DFT results

1. ScTiPd₆ (P4/mmm, No. 123), neutral Pd-on-Ti antisite defect (Pd_Ti), periodic cell with 32 atoms: TM (remark: doubtful) density of states within about 0.4 eV of the Fermi level 0.775 states/eV per atom